Crystal  Symmetry  Functional  Remark  E − E(P3m1) [meV atom⁻¹]
SiC (silicon carbide)  P63/mmc  r2SCAN meta-GGA  doubtful: it includes the strain energy of another functional's geometry  862.3